Simulation summary

When a dilute Ag solute in Mo3N2 (space group R-3m) is calculated with r2SCAN, the Ag solution enthalpy is 2.26 eV, the Ag solution enthalpy at saturation is 2.26 eV and the volume change per Ag solute atom is 1.7 Å3.
When a dilute Ag solute in Ti5MoN6 (space group C2/m) is calculated with r2SCAN, the Ag solution enthalpy is 3.32 eV, the Ag solution enthalpy at saturation is 3.32 eV and the volume change per Ag solute atom is 5.9 Å3.
When Ag at infinite dilution in tetragonal MgZr3N4 (space group I4/mmm) is calculated with r2SCAN, the Ag solution enthalpy is 2.32 eV, the Ag solution enthalpy at saturation is 2.32 eV and the volume change per Ag solute atom is 2.7 Å3.